* initially clean bixbyite In2O3(111) after adsorption of 6.8 HCl/nm², 1.78 nm² surface cell: r2SCAN+rVV10 (remark: a rebuilt layer, which a real surface needn't reach) E_VBM − E_vac for the upper half of the slab -8.13 eV, E_LUMO − E_vac for the upper half of the slab -5.02 eV